Cu2O, doped with 10^19 cm⁻³ Li, grown at 1020 °C with anion share 0.25; HSE06 with PBEsol spin-orbit and vibrational shifts; EA − EV 0.145 eV
CuGaSe2:Be ([Be] = 10^19 cm⁻³, growth temperature 880 °C, anion share 0.62, Cu share 1); r2SCAN; EA − EV 0.0408 eV; dopant chemical potential relative to saturation -0.539 eV